Calculated properties

1. hydroxylated α-Al2O3(0001), with 15.3 bridging OH per nm², reaction O-SiH(NMe2)2* + H2O → O-SiH(NMe2)(OH)* + HNMe2 (co-reactant's ligand exchange; following O-H* + SiH(NMe2)3 → O-SiH(NMe2)2* + HNMe2; the grafted Si is bonded to one O of the surface), 1.37 nm² cell: RPBE//r²SCAN+rVV10 (remark: not checked against measurements) E_ads before reaction (negative = bound) -0.27 eV, overall reaction energy ΔE (isolated reactants → isolated products) -1.13 eV, pre-desorption reaction energy E_rxn (vs. separated reactants) -1.08 eV, volatile by-product desorption energy -0.05 eV
2. tantalum trialuminide [I4/mmm], D0₂₂ type, tensile loading along [001] superimposed on 4 GPa hydrostatic pressure held fixed, remaining stresses relaxed, stress and strain referred to the pressurized reference state: r2SCAN separation of the tantalum–aluminum neighbours most extended by the load at 12.5% applied tensile strain 3.020 Å, separation of the tantalum–aluminum neighbours most extended by the load at 15% applied tensile strain 3.059 Å
3. the reaction Pt(acac)2(g) + 19/2 O2(g) → Pt(s) + 6 CO2(g) + 4 CO(g) + 7 H2O(g), acac: acetylacetonate: optB88-vdW//rev-vdW-DF2 (remark: this method missed its lab check, putting depositions too far uphill) reaction energy (electronic) -35.47 eV, reaction Gibbs energy at 200 °C with all gaseous species at partial pressures of 1 bar -40.18 eV, reaction Gibbs energy at 300 °C with all gaseous species at partial pressures of 1 bar -41.12 eV, reaction Gibbs energy at 400 °C with all gaseous species at partial pressures of 1 bar -42.07 eV
4. gaseous HfF3(NH3), name: amminetrifluorohafnium: binary-encounter-Bethe (BEB) theory on G0W0 levels//ωB97X-D3(BJ) (remark: not checked against measurements) total ionization cross section at an incident electron energy of 8 eV 0.235 Å², total ionization cross section at an incident electron energy of 10 eV 0.605 Å², total ionization cross section at an incident electron energy of 12 eV 0.907 Å², total ionization cross section at an incident electron energy of 15 eV 1.45 Å², total ionization cross section at an incident electron energy of 20 eV 3.44 Å², total ionization cross section at an incident electron energy of 30 eV 6.59 Å²
5. aqueous cleavage of the Si-O bond of Si(C(CH3)3)(OH)2-OSiH3 (a cluster model of a low-k film or a silane's monolayer) by acid hydrolysis with H3O⁺, microsolvated by 3 extra waters, 1 mol/L etchant, associative route: ωB97M-V/C-PCM//B3LYP-D4 (remark: this method missed its lab check; the change with temperature is unreliable; probably too high, as the hydronium must stay beside the bond) log10 of the pseudo-first-order Eyring rate constant per bond in s⁻¹ at 80 °C and 1 mol/L etchant -4.9, log10 of the pseudo-first-order Eyring rate constant per bond in s⁻¹ at 160 °C and 1 mol/L etchant -3.6
6. hexagonal lanthanum sesquioxide, Ge–O complex (Ge_La–O_i), charge -1, C1 but nearly Cs symmetry, local vibrational mode: the highest of 5, mainly a stretch of Ge-O: RPBE at r²SCAN's lattice (remark: its lab check passed, but had no case like this; the structure may be metastable in r2SCAN; the structure changed as it relaxed) ν_harm 742 1/cm
7. rutile titanium(IV) oxide, Mo at an interstitial site (Mo_i): r²SCAN with HSE06 band edges (remark: a lower state may be missing; an unsure finite-size correction; the guest may have taken a host atom's site; such peaks were too low in GaN) Eem (radiative h⁺ capture, initial charge +4) 1.53 eV
8. CH3CH2CH3 adsorbed on the Al/Cu-terminated (101) surface of θ-CuAl2: detailed balance with unit sticking on r²SCAN+rVV10//rev-vdW-DF2 (remark: the same calculation in rev-vdW-DF2 missed its lab check on binding energies) log10 of the thermal desorption rate constant k_des in s⁻¹ at 200 °C 12.4, log10 of the thermal desorption rate constant k_des in s⁻¹ at 300 °C 12.7, log10 of the thermal desorption rate constant k_des in s⁻¹ at 400 °C 12.9
9. HfO2/SiO2 on Si(001), Hf atom (bonded to 5 O at 1.96 to 2.82 Å and 1 Si at 3.02 Å; 1.9 Å from the defect's centre; 0.6 Å into the amorphous SiO2 from the SiO2/HfO2 interface nearest the channel's upper face) at an O vacancy (charge 0; 0.1 Å into the amorphous SiO2 from the SiO2/HfO2 interface nearest the channel's upper face) in a stack: r²SCAN ΔSCF on HSE06 geometries (remark: atoms' shifts narrowly missed their lab check; one small model of the interface; a final state kept from drawing electrons into an empty level; the frozen core made Hf's shifts 21% too large in test molecules; includes this model's interface dipole) Hf 4f BE shift (reference: mean peak position inside the amorphous HfO2, defect absent) 0.44 eV
10. cluster of 5 ruthenium atoms on hydroxylated monoclinic HfO2(-111) with 2.3 terminal OH per nm² and 2.3 bridging OH per nm², unreacted with the surface: PBEsol (remark: the same calculation in r2SCAN+rVV10 missed its lab check; rests on an intact structure that is metastable against reacting with the surface; the flat form isn't level) energy of the heaped or upright form relative to the flat-lying form -0.82 eV
11. ALD surface step MoCl5* + Si* → MoCl4* + SiCl* on Mo(321) with 5.4 nm⁻² of preadsorbed Si, in-plane cell area 1.11 nm²: harmonic transition-state theory on rev-vdW-DF2 (remark: this method missed its lab check on clean surfaces' barriers; an adsorbed state may be short-lived; it may split as it lands; a lower minimum lies just before the saddle; may be too fast, as any rise to the separated fragments isn't counted) common logarithm of the rate constant of the forward reaction in s⁻¹ per site, at 200 °C and unit coverages 12.7, common logarithm of the rate constant of the forward reaction in s⁻¹ per site, at 300 °C and unit coverages 12.6, common logarithm of the rate constant of the forward reaction in s⁻¹ per site, at 400 °C and unit coverages 12.6
12. MoSi2 [I4/mmm], 0.2 at.% excess Mo: r²SCAN + dilute-defect thermodynamics (remark: this method missed its lab check on diffusion in compounds; a lower path may exist; may not be converged with the cell's size) Ea = E_f + Em for diffusion along [001] mediated by Si antisite-vacancy pairs at 300 °C, effective value 19.72 eV, Q_eff (Mo interstitial, ∥ c, 300 °C), formation plus migration 8.73 eV, Q_eff (Si interstitial, ∥ c, 300 °C), formation plus migration 9.20 eV
13. silicon substituting for boron next to an adsorbed hydrogen atom in suspended monolayer h-BN: r²SCAN+rVV10 (remark: the carrier is lower when delocalised; the conduction band edge is a weakly bound state; such values missed their lab check) donor ionization energy (+1/0) 6.89 eV
14. Pb substituting for Cu at the Σ5 (310)[001] symmetric tilt grain boundary in fcc Cu, one Pb atom per 0.20 nm² of boundary, pulled along its normal at 0 K with the lateral lattice held, 40-site bicrystal 3.6 Å across at its narrowest with boundaries 12 Å apart, strain counted from the clean bicrystal's length, tension positive: RPBE (remark: not fully relaxed) tensile stress at 24% strain 5.9 GPa, tensile stress at 27% strain 5.9 GPa
15. gaseous Ru(EtCp)Et(CO), name: carbonyl(ethyl)(ethylcyclopentadienyl)ruthenium: binary-encounter-Bethe (BEB) theory on G0W0 levels//ωB97X-D3(BJ) (remark: not checked against measurements) total ionization cross section at an incident electron energy of 8 eV 0.169 Å², total ionization cross section at an incident electron energy of 10 eV 1.41 Å², total ionization cross section at an incident electron energy of 12 eV 3.13 Å², total ionization cross section at an incident electron energy of 15 eV 6.64 Å², total ionization cross section at an incident electron energy of 20 eV 13.9 Å², total ionization cross section at an incident electron energy of 30 eV 24.4 Å²
16. a-Si3N4 surface model with 4.3 NH2 sites and 4.3 NH sites per nm², etch step (*N)2Si(OH)2 + H2O(g) → (*N)Si(OH)3 + *NH (H2O breaking the Si-N back bond, with a neighbouring group of the surface as the proton's relay; once the site has reacted with 1 H2O), at the silicon atom that originally has 1.65 and 1.66 Å Si-O bonds and 1.74 and 1.74 Å Si-N bonds, losing the 1.74 Å bond, 1.16 nm² per cell: HSE06-D3(BJ)//r²SCAN+rVV10 (remark: one patch of a glass that a learned potential made; one site of one small amorphous model; the surface is metastable, as it has a lower form) theoretical band gap of the thin slab before the reaction step, including surface states 4.32 eV, HOMO level of the slab before the etch step (E_vac = 0) -5.19 eV, lowest unoccupied orbital energy of the initial slab on the absolute vacuum scale -0.87 eV